Computed values

TaMoSe4, free-standing 2D crystal, ε_biax = +1.2% in plane
functional: DFT-PBE
calculated Eg: 0.00 eV

tetragonal Ru2CoNi (P4/mmm), in the Fe2CoNi lattice
functional: rSCAN
magnetic moment per atom: 0.59 μ_B/atom